Simulation summary

When a sheet of TlCrO2Cl2 (Pmm2) (2 layers) is calculated with HSE06, the theoretical band gap is 1.66 eV.